Calculated properties

AlAs (110) on a CuInS2 (110) substrate
functional: HSE
remark: this method missed its lab check
conduction-band edge of AlAs above that of CuInS2: 1.01 eV

CaGe2O5 (010) on a CaPtF6 (12-32) substrate
functional: r2SCAN+rVV10 with HSE06 band edges
valence-band edge of CaGe2O5 above that of CaPtF6: 0.71 eV
conduction-band edge of CaGe2O5 above that of CaPtF6: 0.74 eV

HfRh contact on Si (110)
functional: r²SCAN
specific interfacial energy: -0.03 J/m²

GaSb (110) on an InAs (110) substrate
functional: r2SCAN+rVV10 with dielectric-dependent hybrid r2SCAN band edges
remark: this method missed its lab check
conduction-band edge of GaSb above that of InAs: 0.87 eV
measured: the interface of InAs with GaSb: conduction band offset = 0.88 eV (GaSb's edge is the higher, 300 K)

Ag contact on ZnTe (001)
functional: r²SCAN
specific interfacial energy: 0.60 J/m²

ErBi on InGaP2(001)
functional: r2SCAN with HSE06 band edges
remark: this method failed its lab check; 4f levels left out
n-type barrier height: 0.74 eV
p-type barrier height: 0.99 eV

crystalline Ti3Nb on amorphous HfO2 with 4.5 O/nm² between them
functional: r²SCAN
remark: a learned potential made the glass; this method failed its lab check
gate electrode EWF: 3.786 eV

LaRh2 (111) contact to rhombohedral Al2O3 (0001)
functional: r2SCAN+rVV10 with HSE06 band edges
remark: this method failed a lab check: a barrier's change between two metals on one substrate
n-type barrier height: 3.65 eV
p-type barrier height: 4.54 eV

amorphous Al2Sr2O5 on monolayer WS2
functional: dielectric-dependent PBE0
remark: a learned potential made the glass; this method failed its lab check
calculated Eg,ins: 6.143 eV

NiSi (001) contact to Bi4Ge3O12 (100)
functional: r2SCAN+rVV10 with HSE06 band edges
remark: this method failed a lab check: a barrier's change between two metals on one substrate
p-type barrier height: 2.95 eV

Ti3Al (0001) deposited on InGaP2 (100) [zincblende (110)]
functional: r2SCAN+rVV10
remark: this method failed a lab check: work of separation
interface separation energy: 2.63 J/m²

interface of Si0.6875Ge0.28125Sn0.03125 with Si on a (001) Si0.75Ge0.25 substrate
functional: HSE06 + spin-orbit coupling
conduction-band edge of Si above that of Si0.6875Ge0.28125Sn0.03125: -0.242 eV
valence-band edge of Si0.6875Ge0.28125Sn0.03125 above that of Si: 0.282 eV
calculated bandgap of Si0.6875Ge0.28125Sn0.03125: 0.921 eV
calculated bandgap of Si: 0.961 eV

film of Nb3Ti on ZrO2
functional: r²SCAN
remark: a learned potential made the glass
work function Φ of the detached electrode: 3.801 eV
unrelaxed W_sep: 3.596 J/m²

1L-In2Se3-tet/1L-PtSTe
functional: r2SCAN+rVV10 with HSE06 band edges
remark: this method failed a lab check: barrier for holes
valence-band edge of PtSTe above that of In2Se3-tet: 0.498 eV

Hf5Ge3 contact on InGaAs2 (001)
functional: r²SCAN
specific interfacial energy: 0.28 J/m²

interface of KTa0.5Nb0.5O3 with BiInO3 on a (001) KTaO3 substrate
functional: a dielectric-dependent hybrid + spin-orbit coupling
valence-band edge of KTa0.5Nb0.5O3 above that of BiInO3: -0.770 eV
calculated bandgap of KTa0.5Nb0.5O3: 3.299 eV
calculated bandgap of BiInO3: 3.575 eV

R-3 Y6WO12(01-12) on Pmn21 Cu2ZnSiS4(110)
functional: r2SCAN+rVV10 with HSE06 band edges
valence-band edge of Y6WO12 above that of Cu2ZnSiS4: -1.84 eV
conduction-band edge of Y6WO12 above that of Cu2ZnSiS4: -0.12 eV

Pb(111) on YVO4(100) (zircon structure)
functional: r2SCAN+rVV10
remark: this method failed a lab check: a work of adhesion's change between two substrates
work of interfacial separation per unit area: 0.42 J/m²
adhesion energy Wad (capped at twice the metal's surface energy): 0.42 J/m²
contact angle: 95 deg

interface of SrHf0.5Sn0.5O3 with PbZr0.25Ti0.75O3 on a (001) PbZr0.25Ti0.75O3 substrate
functional: a dielectric-dependent hybrid + spin-orbit coupling
remark: this method failed a lab check: barrier for electrons
conduction-band edge of PbZr0.25Ti0.75O3 above that of SrHf0.5Sn0.5O3: -2.769 eV

AgBr (111) on a TlBiS2 (0001) substrate
functional: r2SCAN+rVV10 with HSE06 band edges
valence-band edge of AgBr above that of TlBiS2: -0.62 eV

film of crystalline Ag3Ti on ZrO2, with 4.5 interfacial O atoms per nm²
functional: r2SCAN with HSE06 band edges
remark: a learned potential made the glass; doubtful
p-type barrier height: 3.655 eV

interface of La0.5Bi0.5ScO3 with KTaO3 on a (001) PbTiO3 substrate
functional: a dielectric-dependent hybrid + spin-orbit coupling
remark: this method failed a lab check: barrier for electrons
conduction-band edge of KTaO3 above that of La0.5Bi0.5ScO3: -1.084 eV

tetragonal BaTiO3 (110) deposited on CdP2 (100)
functional: r2SCAN+rVV10
interface separation energy: 0.88 J/m²
minimum distance across the interface d_min: 2.21 Å
interfacial dipole shift: -0.47 eV

Fm-3m TaC(100) on Amm2 BaTiO3(100)
functional: r2SCAN+rVV10 with HSE06 band edges
remark: this method failed a lab check: a barrier's change between two metals on one substrate
n-type barrier height: 0.14 eV
p-type barrier height: 3.38 eV